(100) LiF, ligand transfer F* + TaCl5 → Cl* + TaFCl4, which hands Cl to a top Li atom (originally bonded to 5 F), surface unit cell of 1.18 nm² by HSE06-D3(BJ)//r²SCAN+rVV10 (remark: not checked against measurements) => E_ads of the reactant prior to reaction (more negative = stronger binding) -1.75 eV, ΔE_rxn (separated reactants → separated products) -0.10 eV, energy change from the separated reactants to the products as adsorbed, desorption not included -1.57 eV, ΔE_des of the gaseous product 1.48 eV
decomposition of CH₃CH₂I* into CH₃CHI* and H* over Rh(111) with MeCp preadsorbed at 1.9 × 10¹⁴ cm⁻², 1.57 nm² surface supercell by RPBE//rev-vdW-DF2 (remark: only an estimate, as no saddle converged; further bonds break past the saddle; the reactant is unbound in this method, so this means little; the top lies below the separated reactants or products) => Ea from the adsorbed reactant 0.73 eV
Pt (Fm-3m), Cr on Pt's site at the coherent twin boundary on (111) by DFT (r2SCAN) => magnetic moment of the chromium atom on the lattice site closest to the fault 3.00 μB, magnetic moment of Cr far from the fault 2.94 μB
clean (100) face of silicon with p(2×2)-ordered buckled dimers, band of the symmetric C-H stretch of CH3 bonded to N (5 modes per cell) at the reacting site after the step HfCp(NMe2)3 → Hf(C5H5)(NMe2)2* + NMe2*, 1.2 nm² supercell by r²SCAN+rVV10 (remark: the product may have lower forms) => ν̃_harm of the band's lowest-wavenumber component 2933 cm-1, ω_harm (highest mode of the band) 2983 cm-1, vibrational wavenumber (harmonic, probing field normal to the surface) 2946 cm-1, harmonic vibrational frequency (E ∥ surface) 2955 cm-1
gaseous ZrF4(PH3), name: tetrafluoro(phosphine)zirconium by binary-encounter-Bethe (BEB) theory on G0W0 levels//ωB97X-D3(BJ) (remark: not checked against measurements) => total cross section for ionization by electron impact at 100 eV 12.8 Å², total cross section for ionization by electron impact at 200 eV 11.2 Å², total cross section for ionization by electron impact at 500 eV 7.09 Å², total cross section for ionization by electron impact at 1000 eV 4.44 Å²
AlN(101̄0) fully covered with Al–NH₂ and N–H groups (one adsorbate per top-layer Al or N), band of the wag of NH2 bonded to Hf (mixed with the rock of NH2 bonded to Hf; one mode per cell) at the reacting site before the step N-H* + N-Hf(NH2)3* → (N)2Hf(NH2)2* + NH3 (earlier: HfCl4 binds at N-H and loses Cl as HCl, then NH3 replaces the grafted group's Cl with NH2, releasing HCl (three times)), 0.9 nm² supercell by r²SCAN+rVV10 (remark: not checked against measurements; less sure, as it couples to atoms that were held) => surface-normal component of the infrared intensity per cell 10 km/mol
amorphous ternary oxide containing indium and zinc in a mole ratio of 2 to 1, O atom (bonded to 2 In and 2 Zn; 2.92 Å from the defect) at interstitial H (charge -1; as H on metal; nearest metals Zn at 1.8 Å, In at 1.9 Å, Zn at 2.3 Å, Zn at 2.9 Å and In at 3.5 Å) by HSE06 on r²SCAN geometries (remark: such values missed their lab check; a learned potential made the glass; usually not the lowest form at this charge) => ¹⁷O C_Q 0.75 MHz
amorphous Ga-Zn oxide (Ga:Zn = 5:1), Ga atom (bonded to 5 O; 3.65 Å from the defect) at an O vacancy holding one H (charge +1; as H on metal; the missing O was bonded to 3 Ga; nearest metals Ga at 1.6 Å, Ga at 1.9 Å, Ga at 2.3 Å, Ga at 3.2 Å and Ga at 3.6 Å) by DFT (r2SCAN) (remark: such values missed their lab check; a learned potential made the glass; includes a lasting rearrangement of the glass) => NQCC C_Q for Ga-71 -22.4 MHz, EFG asymmetry parameter η 0.60
Ti2AlC (P63/mmc), Ir migration by the vacancy mechanism, on Al's site, paired with a vacancy of Al by PBEsol on r²SCAN geometries (remark: not checked against measurements) => binding energy of the solute–vacancy pair (positive values mean binding) 0.36 eV
cubic Y₂O₃ (No. 206), (F(O) + N(O)) complex, charge -1, spin 1/2, about C1 symmetry, nucleus: O with 4 Y at 2.21 to 2.30 Å, 4.56 Å from the atom with the most spin by r²SCAN on HSE06 geometries (remark: this charge is never the stable one; the sign means little, as η is near 1) => ¹⁷O NQCC 1.16 MHz
baddeleyite-type HfO₂, (S(O) + Sc(Hf)) complex, charge 0, spin 1/2, on the O site with 3 Hf at a mean 2.08 Å, about C1 symmetry, nucleus: Hf with 6 O at 2.07 to 2.19 Å and 1 S at 2.44 Å, 2.44 Å from the atom with the most spin by hybrid DFT (HSE06) (remark: this charge is never the stable one; the isotropic part lacks core polarization) => A_iso(¹⁷⁷Hf) -14.7 MHz, ¹⁷⁷Hf dipolar HFC A_dip (A∥ = A_iso + 2A_dip) -0.68 MHz
AlF₂I adsorbed on the Al-terminated NiAl(100) surface by rev-vdW-DF2 (remark: this method missed its lab check on binding energies) => adsorption free energy in the harmonic approximation at 200 °C and 10 Pa -1.58 eV, adsorption free energy in the harmonic approximation at 300 °C and 10 Pa -1.32 eV, adsorption free energy in the harmonic approximation at 400 °C and 10 Pa -1.06 eV
gaseous GaCl2(hfac), name: dichloro(hexafluoroacetylacetonato)gallium by G0W0@ωB97X-D3(BJ)//ωB97X-D3(BJ) (remark: not checked against measurements) => binding energy of the occupied level numbered 32 from the HOMO, degenerate sets counted once 39.0 eV
low-density amorphous structure of InGaZnO₄ at 4.75 grams per cubic centimetre, O atom (bonded to 1 Ga and 2 Zn; 2.88 Å from the defect) at an O vacancy holding two H (charge 0; as two H on metals; the missing O was bonded to 1 In and 3 Zn; nearest metals Zn at 1.8 Å, In at 1.9 Å, Zn at 2.0 Å, Zn at 3.2 Å and Zn at 3.2 Å) by DFT (r2SCAN) (remark: not checked against measurements; a learned potential made the glass; includes a lasting rearrangement of the glass; with the core hole its sign may differ) => O 1s BE shift (initial state only) vs. mean O BE of the defect-free film 0.37 eV, O 1s binding energy shift in the initial-state approximation, relative to the same atom without the defect 0.50 eV
amorphous In-Ga-Zn-O (In:Ga:Zn = 3:1:1), In atom (bonded to 6 O; 3.50 Å from the defect) at interstitial H (charge +1; as a hydroxyl; nearest metals In at 2.5 Å, Ga at 2.6 Å, Zn at 2.6 Å, In at 2.6 Å and In at 2.7 Å) by DFT (r2SCAN) (remark: not checked against measurements; a learned potential made the glass; without the cell's charged background, about 0.2 eV higher per unit of positive charge; with the core hole its sign may differ) => In 1s BE shift (initial state only) vs. mean In BE of the defect-free film -0.02 eV, In 1s binding energy shift in the initial-state approximation, relative to the same atom without the defect 0.17 eV
(2×1)-reconstructed Ge(100) surface with each dimer atom capped by a single Cl, etch step (*Ge)2(*GeCl)GeCl + H2O(g) → (*Ge)2GeCl(OH) + *GeHCl (H2O breaking the Ge-Ge dimer bond), 1.28 nm² supercell by r²SCAN+rVV10 (remark: this method missed its lab check on barriers) => reaction barrier measured from the adsorbed initial state 1.45 eV, ΔE‡_overall (maximum of Ej − Ei with state j after state i) 1.45 eV
silicon-doped tetragonal-phase Hf₀.₇₅Zr₀.₂₅O₂ (P42/nmc), doping level 3.12% of cation sites, 0 GPa, Hf₂₃Zr₈SiO₆₄ quasirandom supercell, single configuration by DFT (PBEsol) (remark: the same calculation in r2SCAN+rVV10 missed its lab check; the tetragonal cell is distorted, and is tetragonal only on average) => energy referenced to the polar Pca21 structure 13.9 meV per formula unit
the aqueous cleavage of the Si-O bond of Si(OH)3-OH by acid hydrolysis with H3O⁺, 4 further explicit waters, etchant at 1 mol/L, associative path by LC-ωPBE-D3(BJ)/SMD//B3LYP-D4 (remark: this method missed its lab check; the change with temperature is unreliable; probably too high, as the hydronium must stay beside the bond) => lg(k/s⁻¹) per bond from Eyring theory at 80 °C and c(etchant) = 1 mol/L 0.8, lg(k/s⁻¹) per bond from Eyring theory at 160 °C and c(etchant) = 1 mol/L 1.0
gas-phase dissociation Hf(NMe2)3(OAc)⁻ → Hf(NMe2)3⁻ + OAc by ωB97M-V//ωB97X-D3(BJ) (remark: not checked against measurements; the ion is at best metastable) => energy change on dissociation at 0 K 5.68 eV
polar Pca2₁ ZrO₂ with cation-site fractions of 9.38% La and 9.38% V, zero stress, single Zr₂₆La₃V₃O₆₄ SQS, homogeneous polarization switching via the tetragonal phase by r²SCAN+rVV10 (remark: not checked against measurements; the polar phase is strongly distorted; the tetragonal structure is distorted; the reversed state isn't stable) => barrier toward the tetragonal phase 15.0 meV per formula unit
gaseous IrS, name: iridium monosulfide by G0W0@ωB97X-D3(BJ)//ωB97X-D3(BJ) (remark: not checked against measurements) => binding energy of the occupied level numbered 1 from the HOMO, degenerate sets counted once 8.5 eV, binding energy of the occupied level numbered 2 from the HOMO, degenerate sets counted once 9.0 eV, binding energy of the occupied level numbered 3 from the HOMO, degenerate sets counted once 9.2 eV, binding energy of the occupied level numbered 4 from the HOMO, degenerate sets counted once 9.5 eV, binding energy of the occupied level numbered 5 from the HOMO, degenerate sets counted once 10.2 eV, binding energy of the occupied level numbered 6 from the HOMO, degenerate sets counted once 10.6 eV
reconstructed, initially clean β-Si₃N₄(0001) slab with 3 Br substituted for each of 0.7 N atoms per nm², reaction N(surface) + 3/2 Br2(g) → 3 Br(surface) + 1/2 N2(g), surface unit cell of 1.50 nm² by r²SCAN+rVV10 (remark: not checked against measurements; a rebuilt layer, which a real surface needn't reach; its edge-sharing tetrahedra may be unusually reactive) => mean energy change of the reaction on going from zero to this coverage -7.03 eV
an antiparallel bilayer of MgCl2 on PtSe2 in AbC BaC stacking, sites lettered from the bottom, anions in capitals, strained to a common lattice by DFT (LDA) (remark: not checked against measurements) => stacking energy with respect to AbC AcB -1.92 meV per unit cell, vdW gap d_vdW (atomic plane to atomic plane) 3.044 Å, electrostatic potential difference (vacuum above minus vacuum below) 184.6 mV, rigid-layer shear mode frequency 17.9 cm-1, LB mode frequency (rigid-layer approximation) 34.8 cm-1
Ti diffusion along the coincidence interface of Mo(110) with Si-terminated 3C-SiC(111), matched at 6:5 surface cells, rotated by 19.5°, SiC strained by 2.3% and 0.2% by DFT (PBEsol) (remark: the same calculation in r2SCAN missed its lab check; an idealized interface; may depend on the cell's width) => activation energy for diffusion along [1̄11] (including any defect formation energy) 3.03 eV, activation energy for diffusion along [11̄2] (including any defect formation energy) 3.03 eV, activation energy in the easiest direction minus the bulk value -1.35 eV, activation enthalpy of s·δ·Dgb relative to volume diffusion, lowest-energy direction -1.47 eV